| formula | space group | case | functional | remark | result |
|---|---|---|---|---|---|
| Q³ α-cristobalite SiO₂(101) surface (4.9 SiOH nm⁻²) | - | band of the bend of OH bonded to Si (mixed with the C-C stretch of CH3 bonded to C; the lower in wavenumber of 2 such; 2 modes per cell) at the reacting site after the step O-SiMe3* + SiH2(NEt2)2 → O-SiH2(NEt2)* + SiMe3(NEt2) (earlier: SiMe3(NMe2) binds at O-H and loses NMe2 as HNMe2), 1.6 nm² cell | PBEsol | such values missed their lab check in r2SCAN+rVV10; the product may have lower forms | harmonic wavenumber (intensity-weighted mean) 1034 cm-1 |
| bare GaN(10-10) | - | band of the torsion of CH3 bonded to Si (one mode per cell) at the reacting site after the step SiMe3(NMe2) → SiMe3* + NMe2*, 1.0 nm² cell | rev-vdW-DF2 | the product may have lower forms | harmonic wavenumber 315 cm-1 |
| adsorbate-free Si(001)-(2x1) | - | band of the bend of GeH bonded to three Si (2 modes per cell) at the reacting site after the step SnH4(g) → SnH3* + H* (at neighbouring atoms of two dimers in one row (bare Ge and bare Ge)), 2.4 nm² cell | r²SCAN+rVV10 | the product may have lower forms | harmonic wavenumber (intensity-weighted mean) 573 cm-1; harmonic wavenumber with D in place of H 408 cm-1 |
| OH-terminated α-Al₂O₃(0001) with 15.3 bridging OH nm⁻² | - | band of the bend of OH bonded to two Al and Hf (the higher in wavenumber of 2 such; 2 modes per cell) at the reacting site after the step O-H* + HfBr4 → O-HfBr3* + HBr, 1.4 nm² cell | PBEsol | such values missed their lab check in r2SCAN+rVV10; the product may have lower forms | harmonic wavenumber (intensity-weighted mean) 1090 cm-1 |
| aminated monoclinic HfO2(001), with 3.8 bridging NH2 and 3.8 bridging OH per nm² | - | band of the bend of NH bonded to two Hf and Si (mixed with the Si-N stretch of NH bonded to two Hf and Si; rock of CH3 bonded to Si; the lower in wavenumber of 2 such; 2 modes per cell) at the reacting site after the step N-H* + SiMe3(NMe2) → N-SiMe3* + HNMe2, 1.1 nm² cell | rev-vdW-DF2 | such values missed their lab check in r2SCAN+rVV10; the product may have lower forms | harmonic wavenumber (intensity-weighted mean) 788 cm-1 |
| bare ruthenium (0001) substrate | - | band of the bend of CH bonded to two C, Pt and Ru (mixed with the twist of CH2 bonded to C and Ru; the 3rd highest in wavenumber of 8 such; one mode per cell) at the reacting site after the step Pt(MeCp)Me3 → C9H15Pt* + H* (Pt(MeCp)Me3 dissociates at a C-H bond of the ring's methyl), 1.0 nm² cell | PBEsol | such values missed their lab check in r2SCAN+rVV10; the product may have lower forms | harmonic wavenumber 1163 cm-1 |
| Mo(110)-(2×1)-O with O in threefold hollows at half-monolayer coverage | - | band of the symmetric Mo-N stretch of N bonded to two C and two Mo (mixed with the torsion of CH3 bonded to N; motion of the slab's own bonds; one mode per cell) at the reacting site after the step SiMe3(NMe2) → SiMe3* + NMe2*, 1.1 nm² cell | r²SCAN+rVV10 | such values missed their lab check in r2SCAN+rVV10; the product may have lower forms; less sure, as it couples to atoms that were held | harmonic wavenumber 345 cm-1; harmonic wavenumber with D in place of H 312 cm-1 |
| 4H-SiC | P6₃mc, #186 | C on the Si site adjacent to P substituting for Si, 4H polytype, charge -1, C1 symmetry, local vibrational mode: the only one found about its light atoms, mainly a stretch of C-P | HSE06 at r²SCAN's lattice | further local modes may be missing; may lie within the host's longitudinal optical band | harmonic wavenumber 1020 cm-1 |